Simulation summary

When C4H4FN3O (No. 14) is calculated with r2SCAN+rVV10, the electron band mass is 3.80 m0.